DFT results

When ZnCd5O6 in R32 is calculated with DFT-r2SCAN (remark: doubtful: the cell and its end members may not have kept one structure), the ΔE_mix vs. P63/mmc CdO and P63/mmc ZnO is 21.49 meV atom⁻¹.